Simulation summary

- Ti$_2$CN (I4$_1$/amd, No. 141), indium diffusing by the vacancy mechanism, ordered compound, not a random alloy, X_Ti–V_Ti pair (X = migrating atom): r²SCAN (remark: this method missed its lab check) activation energy of diffusion at a fixed vacancy concentration 4.12 eV
- Mo$_3$Si (Pm$\bar{3}$n, No. 223), titanium diffusing by the vacancy mechanism, Mo-site substitutional–vacancy pair, vacancy also on the Mo site: PBEsol on r²SCAN geometries (remark: the same calculation in r2SCAN missed its lab check) activation energy of diffusion at a fixed vacancy concentration 3.22 eV
- IrAl (Pm$\bar{3}$m, No. 221), zinc diffusing by the vacancy mechanism, Al-site substitutional–vacancy pair, vacancy also on the Al site: optB86b-vdW on r²SCAN geometries (remark: the same calculation in r2SCAN missed its lab check; an upper bound) activation energy of diffusion at a fixed vacancy concentration 2.29 eV
- RuAl (Pm$\bar{3}$m, No. 221), niobium diffusing by the vacancy mechanism, Al-site substitutional–vacancy pair, vacancy also on the Al site: r²SCAN (remark: this method missed its lab check; the vacancy wasn't relaxed in its final electronic state) activation energy of diffusion at a fixed vacancy concentration 3.91 eV
- HfN (Fm$\bar{3}$m, No. 225), palladium diffusing by the vacancy mechanism, Hf-site substitutional–vacancy pair, vacancy also on the Hf site: PBEsol on r²SCAN geometries (remark: the same calculation in r2SCAN missed its lab check) activation energy of diffusion at a fixed vacancy concentration 3.04 eV
- ScAl (Pm$\bar{3}$m, No. 221), platinum diffusing by the vacancy mechanism, Al-site substitutional–vacancy pair, vacancy also on the Al site: r²SCAN (remark: this method missed its lab check; the whole cell distorts, so it may depend on the cell's size; an upper bound) activation energy of diffusion at a fixed vacancy concentration 2.46 eV
- CuAl$_2$ (I4/mcm, No. 140), calcium diffusing by the vacancy mechanism, Al-site substitutional–vacancy pair, vacancy also on the Al site: PBEsol on r²SCAN geometries (remark: the same calculation in r2SCAN missed its lab check; an upper bound) activation energy of diffusion at a fixed vacancy concentration 0.48 eV
- IrO$_2$ (P4$_2$/mnm, No. 136), platinum diffusing by the vacancy mechanism, Ir-site substitutional–vacancy pair, vacancy also on the Ir site: PBEsol on r²SCAN geometries (remark: the same calculation in r2SCAN missed its lab check; a structure wasn't relaxed in its final electronic state) activation energy of diffusion at a fixed vacancy concentration 4.60 eV
- Ni$_2$Si (Pnma, No. 62), tungsten diffusing by the vacancy mechanism, Ni-site species + V_Ni pair, cell setting with b < a < c: PBEsol on r²SCAN geometries (remark: the same calculation in r2SCAN missed its lab check) activation energy of diffusion at a fixed vacancy concentration 1.64 eV
- PtAl$_2$ (Fm$\bar{3}$m, No. 225), molybdenum diffusing by the vacancy mechanism, Al-site substitutional–vacancy pair, vacancy also on the Al site: RPBE on r²SCAN geometries (remark: the same calculation in r2SCAN missed its lab check) activation energy of diffusion at a fixed vacancy concentration 1.29 eV
- RuTi (Pm$\bar{3}$m, No. 221), lanthanum diffusing by the vacancy mechanism, Ti-site substitutional–vacancy pair, vacancy also on the Ti site: RPBE on r²SCAN geometries (remark: the same calculation in r2SCAN missed its lab check; an upper bound) activation energy of diffusion at a fixed vacancy concentration 2.01 eV
- OsAl (Pm$\bar{3}$m, No. 221), lanthanum diffusing by the vacancy mechanism, initial configuration La on Os site plus V(Os), ground-state pair has La shifted to the Al site: RPBE on r²SCAN geometries (remark: the same calculation in r2SCAN missed its lab check; an upper bound) activation energy of diffusion at a fixed vacancy concentration 2.38 eV
- ZrSi$_2$ (Cmcm, No. 63), titanium diffusing by the vacancy mechanism, Zr-site substitution with a V_Zr partner, c < a < b setting: PBEsol on r²SCAN geometries (remark: the same calculation in r2SCAN missed its lab check) activation energy of diffusion at a fixed vacancy concentration 5.20 eV
- NiAl (Pm$\bar{3}$m, No. 221), iridium diffusing by the vacancy mechanism, Ni-site substitutional–vacancy pair, vacancy also on the Ni site: RPBE on r²SCAN geometries (remark: the same calculation in r2SCAN missed its lab check) activation energy of diffusion at a fixed vacancy concentration 3.08 eV
- RuSi (Pm$\bar{3}$m, No. 221), germanium diffusing by the vacancy mechanism, Ru-site substitutional–vacancy pair, vacancy also on the Ru site: RPBE on r²SCAN geometries (remark: the same calculation in r2SCAN missed its lab check; may not be converged with the cell's size; an upper bound) activation energy of diffusion at a fixed vacancy concentration 2.51 eV
- MoP (P$\bar{6}$m2, No. 187), bismuth diffusing by the vacancy mechanism, Mo-site substitutional–vacancy pair, vacancy also on the Mo site: RPBE on r²SCAN geometries (remark: the same calculation in r2SCAN missed its lab check; a structure wasn't relaxed in its final electronic state; a saddle isn't fully relaxed; an upper bound) activation energy of diffusion at a fixed vacancy concentration 3.33 eV
- Ti$_3$SiC$_2$ (P6$_3$/mmc, No. 194), palladium diffusing by the vacancy mechanism, Si-site substitutional–vacancy pair, vacancy also on the Si site: r²SCAN (remark: this method missed its lab check) activation energy of diffusion at a fixed vacancy concentration 0.73 eV
- NbB$_2$ (P6/mmm, No. 191), tin diffusing by the vacancy mechanism, Nb-site substitutional–vacancy pair, vacancy also on the Nb site: optB86b-vdW on r²SCAN geometries (remark: the same calculation in r2SCAN missed its lab check) activation energy of diffusion at a fixed vacancy concentration 4.47 eV
- Ta$_2$AlC (P6$_3$/mmc, No. 194), nickel diffusing by the vacancy mechanism, Al-site substitutional–vacancy pair, vacancy also on the Al site: optB86b-vdW on r²SCAN geometries (remark: the same calculation in r2SCAN missed its lab check; a lower path may be missing) activation energy of diffusion at a fixed vacancy concentration 0.79 eV
- AuAl$_2$ (Fm$\bar{3}$m, No. 225), sodium diffusing by the vacancy mechanism, Al-site substitutional–vacancy pair, vacancy also on the Al site: RPBE on r²SCAN geometries (remark: the same calculation in r2SCAN missed its lab check) activation energy of diffusion at a fixed vacancy concentration 0.62 eV
- RhSi (Pnma, No. 62), tantalum diffusing by the vacancy mechanism, Rh-site species + V_Rh pair, cell setting with b < a < c: r²SCAN (remark: this method missed its lab check; may not be converged with the cell's size; an upper bound) activation energy of diffusion at a fixed vacancy concentration 2.57 eV
- Ti$_2$AlN (P6$_3$/mmc, No. 194), magnesium diffusing by the vacancy mechanism, Al-site substitutional–vacancy pair, vacancy also on the Al site: PBEsol on r²SCAN geometries (remark: the same calculation in r2SCAN missed its lab check) activation energy of diffusion at a fixed vacancy concentration 0.82 eV
- TiB$_2$ (P6/mmm, No. 191), scandium diffusing by the vacancy mechanism, Ti-site substitutional–vacancy pair, vacancy also on the Ti site: r²SCAN (remark: this method missed its lab check; may not be converged with the cell's size) activation energy of diffusion at a fixed vacancy concentration 6.16 eV
- RhAl (Pm$\bar{3}$m, No. 221), silver diffusing by the vacancy mechanism, Rh-site substitutional–vacancy pair, vacancy also on the Rh site: r²SCAN (remark: this method missed its lab check; an upper bound) activation energy of diffusion at a fixed vacancy concentration 3.34 eV